Calculated properties

According to r²SCAN+rVV10, an α-In2Se3-type monolayer of Ga2S3 (at +1% biaxial strain, uniform polarization reversal at fixed lattice, starting with the fourfold metal below and sixfold above, s is the path length over all atoms) (remark: not checked against measurements) has an electrostatic potential jump across the slab at s = 2.09 Å, top minus bottom vacuum of 0.00 V.